Simulation summary

Formula	Case	Functional	Remark	Result
bare W(110)	reaction MoF6 → MoF5* + F* at a full inhibitor layer of butanethiol (bound by BuSH → C4H9S* + ½ H2; 6.1 per nm²), 1.48 nm² cell, gas at 10 Pa	transition-state theory on r2SCAN+rVV10	not checked against measurements; each molecule is taken to wait as the bound ion; from a constrained structure, not a true saddle; other bonds change too; the adsorbed precursor is ionized, so this holds only at about one per cell; the inhibitors move aside, over an unknown barrier; the top may be a constrained point on the way into the layer; with estimated vibrations	Arrhenius activation energy Ea with the adsorbed state as initial state, T = 400 °C 1.89 eV; log₁₀ of the Arrhenius prefactor for the surface reaction starting from the adsorbed state, in s⁻¹, at 400 °C 12.2; log10 of the rate constant from the adsorbed state in s⁻¹ at 400 °C -2.0
disordered RuO2 layer on Ru(0001), with 3.8 OH per nm² (a model of ruthenium's native oxide)	reaction MoCl5 → MoCl4* + Cl* at a full inhibitor layer of acetylacetone (enol) (bound by Hacac + OH* → C5H7O2* + H2O; 2.5 per nm²), less one molecule per cell,, 1.57 nm² cell, gas at 10 Pa	transition-state theory on optB88-vdW//r2SCAN+rVV10	not checked against measurements; a structure isn't fully relaxed; its electronic state is in doubt; one patch of a glass that a learned potential made; with estimated vibrations	log10 of the reverse rate constant in s⁻¹ at 400 °C 5.5
pristine Ru(0001)	reaction C5H14NSi* → CH2* + C4H12NSi* at a full inhibitor layer of (dimethylamino)trimethylsilane (bound by SiMe3(NMe2) → SiC5H14N* + ½ H2; 1.9 per nm²), 1.57 nm² cell	transition-state theory on r2SCAN+rVV10	this method missed its lab check on layers' densities and losses; a lower path may exist; faster ways of decomposing weren't searched; the product can fall back, so it assumes a further step that takes 1 s; the products may lie far above their lowest places; with estimated vibrations	log10 of the net rate per site in s⁻¹ at 150 °C, ignoring competing reactions 3.0; log10 of the net rate per site in s⁻¹ at 250 °C, ignoring competing reactions 2.4; log10 of the net rate per site in s⁻¹ at 350 °C, ignoring competing reactions 1.9; log10 of the net rate per site in s⁻¹ at 450 °C, ignoring competing reactions 1.5
amorphous SiO2 with 4.1 OH per nm²	reaction Si(OH)(OtBu)3 → C12H27O4Si* + H* (by O-H scission; Si(OH)(OtBu)3 = tris(tert-butoxy)(hydroxy)silane) at a full inhibitor layer of (dimethylamino)trimethylsilane (bound by SiMe3(NMe2) + H* → SiC3H9* + C2H7N; 2.8 per nm²), less one molecule per cell,, 1.45 nm² cell, gas at 10 Pa	transition-state theory on rev-vdW-DF2//r2SCAN+rVV10	not checked against measurements; one patch of a glass that a learned potential made; the slab has a lower form; with estimated vibrations	log10 of the rate constant from the adsorbed state in s⁻¹ at 250 °C -4.5
bare cubic TaN(100), distorted	reaction [C2H3O2]* + Ta(NMe2)5 → NMe2* + [C2H3O2]Ta(NMe2)4* (Ta(NMe2)5 = pentakis(dimethylamido)tantalum) at a full inhibitor layer of acetic acid (bound by AcOH → C2H3O2* + ½ H2; 5.2 per nm²), less one molecule per cell,, 1.54 nm² cell, gas at 10 Pa	transition-state theory on rev-vdW-DF2//r2SCAN+rVV10	not checked against measurements; from a constrained structure, not a true saddle; its electronic state is in doubt; the ideal slab's distortion is peculiar to this cell; with estimated vibrations	log10 of the rate constant from the adsorbed state in s⁻¹ at 250 °C -20.5
OH-terminated a-MoO₃ (4.1 OH/nm²) as a model for molybdenum native oxide	reaction O-H* + MoCl5 → O-MoCl4* + HCl at a full inhibitor layer of (dimethylamino)trimethylsilane (bound by SiMe3(NMe2) + H* → SiC3H9* + C2H7N; 2.7 per nm²), 1.46 nm² cell	r2SCAN+rVV10	not checked against measurements; a product has no bond to the surface, and might desorb; a surface atom is drawn up, over an unknown barrier; an electron may have moved between the precursor and the surface; its electronic state is in doubt; may be too low, as electrons probably enter the slab's coarsely sampled conduction band; one patch of a glass that a learned potential made	reaction energy to the fully separated products, referenced to the separated reactants -0.68 eV
Cl-covered m-HfO₂(-111) (terminal: 2.3 nm⁻², bridging: 6.9 nm⁻²)	reaction Ru(dmbd)(CO)3 → Ru(dmbd)(CO)2* + CO (Ru(dmbd)(CO)3 = tricarbonyl(2,3-dimethylbutadiene)ruthenium), 1.31 nm² cell, gas at 10 Pa	transition-state theory on HSE06-D3(BJ)//r2SCAN+rVV10	r2SCAN+rVV10 missed its lab check on sticking probabilities; includes the strain of a crowded layer	Arrhenius activation energy Ea with the adsorbed state as initial state, T = 250 °C 1.71 eV; log10 of the rate constant from the adsorbed state in s⁻¹ at 250 °C -2.4; log10 of the reverse rate constant in s⁻¹ at 250 °C 7.9; log10 of the reaction probability per impingement at T = 250 °C -14.5
pristine Cu(111)	reaction Ru(tmm)(CO)3 → Ru(tmm)(CO)2* + CO* (Ru(tmm)(CO)3 = tricarbonyl(trimethylenemethane)ruthenium) at a full inhibitor layer of diethyl sulfide (bound by Et2S → C4H9S* + ½ H2; 2.7 per nm²), less one molecule per cell,, 1.48 nm² cell, gas at 10 Pa	transition-state theory on optB88-vdW//r2SCAN+rVV10	not checked against measurements; the inhibitors move aside, over an unknown barrier; with estimated vibrations	log10 of the reverse rate constant in s⁻¹ at 250 °C 4.5; log₁₀ of the forward reaction rate per surface site (s⁻¹) at 250 °C, back reaction ignored -2.8
clean amorphous Al₂O₃	reaction Ru(tmm)(CO)3 → Ru(tmm)(CO)2* + CO (Ru(tmm)(CO)3 = tricarbonyl(trimethylenemethane)ruthenium) at a full inhibitor layer of aniline (bound by aniline → C6H6N* + H*; 2.7 per nm²), less one molecule per cell,, 1.11 nm² cell	rev-vdW-DF2//r2SCAN+rVV10	not checked against measurements; an unconfirmed saddle; one patch of a glass that a learned potential made	energy of the transition state with respect to the separated reactants 1.27 eV; Ea from the adsorbed state 2.13 eV; TS energy on the inhibited surface relative to that on the uninhibited surface, each at its best site 1.07 eV
hydroxylated wurtzite ZnO(0001) (5.6 bridging OH/nm²)	reaction Hf(NEtMe)4 → Hf(NEtMe)3* + NEtMe* (with further changes of bonds; Hf(NEtMe)4 = tetrakis(ethylmethylamido)hafnium), 1.08 nm² cell, gas at 10 Pa	transition-state theory on r2SCAN+rVV10	this method missed its lab check on sticking probabilities; crowded by its periodic images; includes a rearrangement of the surface; other bonds change too; the polar slab has an unscreened field	log10 of the net rate per site in s⁻¹ at 150 °C, ignoring competing reactions 4.1; log10 of the net rate per site in s⁻¹ at 250 °C, ignoring competing reactions 4.0; log10 of the net rate per site in s⁻¹ at 350 °C, ignoring competing reactions 3.9; log10 of the net rate per site in s⁻¹ at 450 °C, ignoring competing reactions 3.7
bare TiN(100)	reaction MoCl5 → MoCl4* + Cl* at a full inhibitor layer of iodoethane (bound by EtI → C2H5* + I*; 1.7 per nm²), less one molecule per cell,, 1.78 nm² cell	r2SCAN+rVV10	not checked against measurements; its electronic state is in doubt; the inhibitors move aside, over an unknown barrier	reaction energy from the separated reactants to the adsorbed products -6.37 eV
bare Si-Co-Si-terminated CoSi₂(111) surface	reaction Hf(NMe2)4 → C8H23HfN4* + H* (by C-H scission; Hf(NMe2)4 = tetrakis(dimethylamido)hafnium) at a full inhibitor layer of (dimethylamino)trimethylsilane (bound by SiMe3(NMe2) → SiC5H14N* + H*; 2.7 per nm²), 1.10 nm² cell	optB88-vdW//r2SCAN+rVV10	not checked against measurements; from a constrained structure, not a true saddle	energy of the transition state with respect to the separated reactants 3.06 eV; Ea from the adsorbed state 4.05 eV; TS energy on the inhibited surface relative to that on the uninhibited surface, each at its best site 4.84 eV
wurtzite CoO(0001) with 5.7 bridging OH per nm² (a model of cobalt's native oxide), carrying the product of O-H* + Mo(NMe2)4 → O-Mo(NMe2)3* + HNMe2	H2 adsorbed, 1.40 nm² cell	transition-state theory on optB88-vdW//r2SCAN+rVV10	not checked against measurements; the precursor's own reaction is doubtful; the reference surface relaxed to a lower form; this method nearly closes the oxide's gap	common logarithm of k_des in s⁻¹ for the molecularly adsorbed species leaving intact at 450 °C 13.2
pristine Mo(110)	reaction [C4H7O]* + MoF6 → F* + [C4H7O]MoF5* at a full inhibitor layer of butanal (bound by butanal → C4H7O* + ½ H2; 5.9 per nm²), 1.54 nm² cell, gas at 10 Pa	transition-state theory on r2SCAN+rVV10	not checked against measurements; each molecule is taken to wait as the bound ion; from a constrained structure, not a true saddle; other bonds change too; the adsorbed precursor is ionized, so this holds only at about one per cell; the top may be a constrained point on the way into the layer; with estimated vibrations	log₁₀ of the Arrhenius prefactor for the surface reaction starting from the adsorbed state, in s⁻¹, at 400 °C 12.7; log10 of the rate constant from the adsorbed state in s⁻¹ at 400 °C 2.5
amorphous InGaZnO₄ with 6.9 OH/nm²	reaction O-H* + Ru(EtCp)2 → O-Ru(EtCp)* + EtCpH (Ru(EtCp)2 = bis(ethylcyclopentadienyl)ruthenium) at a full inhibitor layer of aniline (bound by aniline + OH* → C6H6N* + H2O; 4.3 per nm²), less one molecule per cell,, 1.16 nm² cell	rev-vdW-DF2//r2SCAN+rVV10	not checked against measurements; a spectator ligand has slipped on or left its metal; one patch of a glass that a learned potential made; the slab has a lower form	reaction energy from the separated reactants to the adsorbed products 2.48 eV
amorphous Si3N4 with 4.3 F and 4.3 NH per nm²	reaction F* + Hf(NEtMe)4 → NEtMe* + HfF(NEtMe)3 (Hf(NEtMe)4 = tetrakis(ethylmethylamido)hafnium), 1.16 nm² cell, gas at 10 Pa	transition-state theory on rev-vdW-DF2//r2SCAN+rVV10	this method missed its lab check on sticking probabilities; crowded by its periodic images; its edge-sharing tetrahedra may be unusually reactive; one patch of a glass that a learned potential made; the slab has a lower form; with estimated vibrations	log10 of the net rate per site in s⁻¹ at 150 °C, ignoring competing reactions -5.0; log10 of the net rate per site in s⁻¹ at 250 °C, ignoring competing reactions -5.1; log10 of the net rate per site in s⁻¹ at 350 °C, ignoring competing reactions -5.1; log10 of the net rate per site in s⁻¹ at 450 °C, ignoring competing reactions -5.1